Calculated properties

## amorphous multicomponent oxide with In, Ga and Zn cations in a mole ratio of 2:3:1, O atom (neighbours Ga at 1.85 Å (which has 4 O), In at 2.09 Å (5 O), In at 2.21 Å (5 O); 2.16 Å from the defect) at an O vacancy (charge +1; the missing O was bonded to 1 In and 2 Ga; nearest metals Ga at 1.8 Å, In at 2.0 Å, Ga at 2.2 Å, Zn at 3.0 Å and In at 3.2 Å)
HSE06 on r2SCAN geometries results
remark: a learned potential made the glass; this form is never the stable one in HSE06
s-orbital spin population in the atom's PAW sphere: 0.007 electrons
p spin population ρ_p inside the atom's PAW sphere: 0.058 electrons

## amorphous multicomponent oxide with In, Ga and Zn cations in a mole ratio of 5:1:6, O atom (neighbours Zn at 1.88 Å (which has 3 O), Zn at 2.01 Å (4 O), Zn at 2.02 Å (4 O), Zn at 2.10 Å (4 O); 2.3 Å from the defect) at an O vacancy with one H 4.0 Å away (charge 0; as H on metal; the missing O was bonded to 4 Zn; the metals nearest to the vacant site are Zn at 1.7 Å, Zn at 1.9 Å, Zn at 2.0 Å, In at 2.5 Å and Zn at 3.2 Å)
HSE06 on r2SCAN geometries results
remark: a learned potential made the glass; it may ionize in a larger cell; this form is never the stable one in HSE06
s-orbital spin population in the atom's PAW sphere: 0.004 electrons
p spin population ρ_p inside the atom's PAW sphere: 0.055 electrons

## amorphous In-Ga-Zn oxide (In:Ga:Zn = 3:1:1), O atom (neighbours Zn at 1.94 Å (which has 4 O), In at 2.13 Å (4 O), In at 2.13 Å (5 O); 3.48 Å from the defect) at an O vacancy holding one H (charge 0; as H on metal; the missing O was bonded to 2 In and 1 Zn; nearest metals In at 1.9 Å, Zn at 2.0 Å, In at 2.5 Å, Ga at 3.3 Å and In at 3.5 Å)
LAK on r2SCAN geometries results
remark: a learned potential made the glass; it may ionize in a larger cell; this form is never the stable one in HSE06
s-orbital spin population in the atom's PAW sphere: 0.003 electrons
p spin population ρ_p inside the atom's PAW sphere: 0.036 electrons

## a-InGaZnO4 (cooling rate 270 K/ps), In atom (neighbours O at 2.06, 2.07, 2.09 and 2.09 Å; nearest metal In at 3.40 Å; 3.56 Å from the defect) at an O vacancy holding one H (charge 0; as H on metal; the missing O was bonded to 2 In, 1 Ga and 1 Zn; nearest metals In at 2.1 Å, Zn at 2.2 Å, In at 2.3 Å, Ga at 3.2 Å and Ga at 3.4 Å)
DFT (r2SCAN) results
remark: a learned potential made the glass; it may ionize in a larger cell; this form is never the stable one in HSE06
s-orbital spin population in the atom's PAW sphere: 0.003 electrons
p spin population ρ_p inside the atom's PAW sphere: 0.000 electrons
net spin of d character in the atom's projector augmented-wave sphere: 0.000 electrons

## amorphous multicomponent oxide with In, Ga and Zn cations in a mole ratio of 4:1:1, H atom (neighbours Zn at 1.67 Å (which has 3 O), In at 2.14 Å (5 O); nearest O at 2.39 and 2.71 Å) at an O vacancy with one H 2.0 Å away (charge 0; as H on metal; the missing O was bonded to 3 In and 1 Zn; the metals nearest to the vacant site are In at 1.9 Å, Ga at 1.9 Å, In at 2.5 Å, In at 3.0 Å and Zn at 3.0 Å)
LAK on r2SCAN geometries results
remark: a learned potential made the glass; the structure isn't a minimum in HSE06; it may ionize in a larger cell; this form is never the stable one in HSE06
s-orbital spin population in the atom's PAW sphere: 0.023 electrons

## amorphous Ga-Zn-O with Ga:Zn = 2:1, Ga atom (neighbours O at 1.82, 1.87, 1.88 and 1.88 Å; nearest metal Ga at 2.87 Å; 2.18 Å from the defect) at an O vacancy holding two H (charge +1; as H2; the missing O was bonded to 2 Ga and 2 Zn; nearest metals Ga at 2.2 Å, Ga at 2.3 Å, Zn at 2.3 Å, Zn at 2.4 Å and Zn at 3.4 Å)
LAK on r2SCAN geometries results
remark: a learned potential made the glass; this form is never the stable one in HSE06
s-orbital spin population in the atom's PAW sphere: 0.001 electrons
p spin population ρ_p inside the atom's PAW sphere: 0.001 electrons
net spin of d character in the atom's projector augmented-wave sphere: 0.002 electrons

## amorphous multicomponent oxide with In, Ga and Zn cations in a mole ratio of 1:3:2, In atom (neighbours O at 2.10, 2.12, 2.15 and 2.21 Å; H at 1.80 Å; nearest metal Zn at 3.03 Å; 1.8 Å from the defect) at an O vacancy with one H 2.4 Å away (charge 0; as H on metal; the missing O was bonded to 2 In, 1 Ga and 1 Zn; the metals nearest to the vacant site are In at 2.0 Å, In at 2.1 Å, Ga at 2.2 Å, Zn at 2.5 Å and Zn at 3.6 Å)
HSE06 on r2SCAN geometries results
remark: a learned potential made the glass; this form is never the stable one in HSE06
s-orbital spin population in the atom's PAW sphere: 0.003 electrons
p spin population ρ_p inside the atom's PAW sphere: 0.006 electrons
net spin of d character in the atom's projector augmented-wave sphere: 0.001 electrons

## amorphous Ga-Zn-O with Ga:Zn = 1:2, Zn atom (neighbours O at 1.92, 2.01 and 2.03 Å; nearest metal Zn at 2.80 Å; 1.88 Å from the defect) at an O vacancy with one H 2.9 Å away (charge 0; as H on metal; the missing O was bonded to 1 Ga and 3 Zn; the metals nearest to the vacant site are Zn at 1.7 Å, Zn at 1.9 Å, Ga at 3.4 Å, Zn at 3.4 Å and Ga at 3.6 Å)
LAK on r2SCAN geometries results
remark: a learned potential made the glass; this form is never the stable one in HSE06
s-orbital spin population in the atom's PAW sphere: 0.065 electrons
p spin population ρ_p inside the atom's PAW sphere: 0.050 electrons
net spin of d character in the atom's projector augmented-wave sphere: -0.002 electrons

## amorphous In-Ga oxide (In:Ga = 2:1), O atom (neighbours Ga at 1.89 Å (which has 5 O), In at 2.18 Å (6 O), In at 2.24 Å (5 O), In at 2.26 Å (6 O); 3.58 Å from the defect) at an O vacancy holding one H (charge 0; as H on metal; the missing O was bonded to 2 In and 2 Ga; nearest metals In at 1.8 Å, Ga at 2.1 Å, In at 2.5 Å, Ga at 2.9 Å and In at 3.0 Å)
LAK on r2SCAN geometries results
remark: a learned potential made the glass; it may ionize in a larger cell; this form is never the stable one in HSE06
s-orbital spin population in the atom's PAW sphere: 0.005 electrons
p spin population ρ_p inside the atom's PAW sphere: 0.049 electrons

## amorphous In-Ga-O with In:Ga = 1:2, In atom (neighbours O at 2.09, 2.10, 2.15, 2.16, 2.26 and 2.39 Å; nearest metal In at 3.06 Å; 4.87 Å from the defect) at an O vacancy with one H 2.4 Å away (charge 0; as H on metal; the missing O was bonded to 2 In and 1 Ga; the metals nearest to the vacant site are Ga at 1.7 Å, In at 2.0 Å, In at 2.6 Å, In at 3.1 Å and Ga at 3.5 Å)
DFT (r2SCAN) results
remark: a learned potential made the glass; this form is never the stable one in HSE06
s-orbital spin population in the atom's PAW sphere: 0.005 electrons
p spin population ρ_p inside the atom's PAW sphere: 0.002 electrons
net spin of d character in the atom's projector augmented-wave sphere: 0.000 electrons

## amorphous multicomponent oxide with In, Ga and Zn cations in a mole ratio of 1:4:1, O atom (neighbours Ga at 1.84 Å (which has 4 O), Ga at 1.85 Å (3 O), Zn at 1.97 Å (4 O); 3.22 Å from the defect) at an O vacancy holding one H (charge 0; as H on metal; the missing O was bonded to 2 Ga and 1 Zn; nearest metals Ga at 1.8 Å, Ga at 1.9 Å, Zn at 2.1 Å, Zn at 3.5 Å and In at 3.7 Å)
DFT (r2SCAN) results
remark: a learned potential made the glass; it may ionize in a larger cell; this form is never the stable one in HSE06
s-orbital spin population in the atom's PAW sphere: 0.007 electrons
p spin population ρ_p inside the atom's PAW sphere: 0.060 electrons

## amorphous Ga-Zn-O with Ga:Zn = 1:5, Zn atom (neighbours O at 1.94, 1.96 and 2.02 Å; nearest metal Zn at 2.54 Å; 2.83 Å from the defect) at an O vacancy holding one H (charge 0; as H on metal; the missing O was bonded to 2 Ga and 1 Zn; nearest metals Ga at 1.9 Å, Ga at 2.1 Å, Zn at 2.5 Å, Zn at 2.8 Å and Zn at 2.8 Å)
LAK on r2SCAN geometries results
remark: a learned potential made the glass; it may ionize in a larger cell; this form is never the stable one in HSE06
s-orbital spin population in the atom's PAW sphere: 0.046 electrons
p spin population ρ_p inside the atom's PAW sphere: 0.055 electrons
net spin of d character in the atom's projector augmented-wave sphere: 0.016 electrons